DFT results

Crystal  Case  Functional  Remark  net Bader charge of the reacting W atom at the TS [e]  net Bader charge of the reacting Hf atom at the TS [e]  net Bader charge of the reacting Cl atom at the TS [e]
W (110), bare  reaction HfCl4 → HfCl3* + Cl* at a full inhibitor layer of pyridine (bound by pyridine → C5H4N* + ½ H2; 4.7 per nm²), less one molecule per cell,, 1.48 nm² surface unit cell  r²SCAN+rVV10  the inhibitors move aside, over an unknown barrier  0.24  1.99  -0.65